DFT results

MACE-MPA-0 (machine-learned potential) gives TiGe (P6_3mc) (at the lattice parameters of SnGe) a frequency of the lowest Γ-point optical mode (negative values denote imaginary frequencies) of 50.69 cm⁻¹.

PET-OMAD-S (machine-learned potential) predicts that ordered MgGe0.5Si0.5N2 (Pc) has a frequency of the lowest Γ-point optical mode (negative values denote imaginary frequencies) of 181.0 cm⁻¹.

PET-OMAD-S (machine-learned potential) gives Cu4HfS4 (I-42m) a frequency of the lowest Γ-point optical mode (negative values denote imaginary frequencies) of 66.69 cm⁻¹.

PET-OMAD-S (machine-learned potential) gives Cs2SiBrI5 (I4mm) a frequency of the lowest Γ-point optical mode (negative values denote imaginary frequencies) of 20.96 cm⁻¹.

Stillinger-Weber (force field) predicts that a 2D sheet of molybdenum(IV) telluride (in-plane εxx = εyy = +4%) has a frequency of the lowest Γ-point optical mode (negative values denote imaginary frequencies) of 117.2 cm⁻¹.

LDA gives TaGe (P63/mmc) a frequency of the lowest Γ-point optical mode (negative values denote imaginary frequencies) of 39.53 cm⁻¹.

PET-OMat-S (machine-learned potential) predicts that HfWNb2O8 (Cmm2) has a frequency of the lowest Γ-point optical mode (negative values denote imaginary frequencies) of 90.28 cm⁻¹.

PET-MAD-S 1.6 (machine-learned potential) gives hexagonal tripotassium antimonide a frequency of the lowest Γ-point optical mode (negative values denote imaginary frequencies) of 39.72 cm⁻¹.

MACE-MPA-0 (machine-learned potential) predicts that CoZrP2 (P4/nmm) (under uniaxial strain of +3% in the [001] direction) has a frequency of the lowest Γ-point optical mode (negative values denote imaginary frequencies) of 77.10 cm⁻¹.

PBEsol predicts that ordered Hf0.25Zr0.25Ti0.5S2 (P422) has a frequency of the lowest Γ-point optical mode (negative values denote imaginary frequencies) of -79.10 cm⁻¹.

PBEsol gives InScO3 (P6_3/mmc) a frequency of the lowest Γ-point optical mode (negative values denote imaginary frequencies) of 69.33 cm⁻¹.

revPBE gives half-Heusler LiMgBi a frequency of the lowest Γ-point optical mode (negative values denote imaginary frequencies) of 187.9 cm⁻¹.

PBE+D3(BJ) predicts that 1T-hafnium(IV) selenide (P-3m1) (+3% [11-20]/[0001] shear strain) has a frequency of the lowest Γ-point optical mode (negative values denote imaginary frequencies) of 92.69 cm⁻¹.

PBEsol gives CaPd5 (P6/mmm) (biaxial ε∥ = -0.8%, (0001) plane) a frequency of the lowest Γ-point optical mode (negative values denote imaginary frequencies) of 47.97 cm⁻¹.

PET-OMAD-S (machine-learned potential) predicts that cinnabar cadmium(II) telluride (at the lattice parameters of HgTe) (remark: doubtful) has a frequency of the lowest Γ-point optical mode (negative values denote imaginary frequencies) of 13.20 cm⁻¹.

PET-OMat-S (machine-learned potential) gives Co2PtNi5 (P4/mmm) a frequency of the lowest Γ-point optical mode (negative values denote imaginary frequencies) of 118.0 cm⁻¹.

PET-MAD-S 1.6 (machine-learned potential) predicts that PbHfH6 (C2/m) has a frequency of the lowest Γ-point optical mode (negative values denote imaginary frequencies) of -469.6 cm⁻¹.

rVV10 predicts that ordered W0.5Mo0.5STe (P-6m2) (-4.5% [1-100] uniaxial strain, lateral dimensions fixed) has a frequency of the lowest Γ-point optical mode (negative values denote imaginary frequencies) of 24.99 cm⁻¹.

MACE-MPA-0 (machine-learned potential) predicts that AuAlO2 (P3m1) has a frequency of the lowest Γ-point optical mode (negative values denote imaginary frequencies) of -34.54 cm⁻¹.

PBEsol predicts that YScGaN3 (P3m1) (-3.6% biaxial strain in (0001), no Poisson relaxation) has a frequency of the lowest Γ-point optical mode (negative values denote imaginary frequencies) of 117.0 cm⁻¹, an average high-frequency dielectric constant of 10.09 and a long-wavelength refractive index n∞ averaged over polarisation directions of 3.177.

LDA gives Hg2SSe (R3m) (on the lattice of Cd2SSe) a frequency of the lowest Γ-point optical mode (negative values denote imaginary frequencies) of 12.35 cm⁻¹.

MACE-MPA-0 (machine-learned potential) gives NiPtS2 (P-3m1) a frequency of the lowest Γ-point optical mode (negative values denote imaginary frequencies) of 11.22 cm⁻¹.

MACE-MPA-0 (machine-learned potential) predicts that CsSc2P2 (I4/mmm) (remark: doubtful: it relaxed to a cell whose proportions differ from the given one's by over 8%) has a frequency of the lowest Γ-point optical mode (negative values denote imaginary frequencies) of -32.44 cm⁻¹.

MACE-MPA-0 (machine-learned potential) predicts that lanthanum lutetium oxide (P-3m1) has a frequency of the lowest Γ-point optical mode (negative values denote imaginary frequencies) of 48.82 cm⁻¹.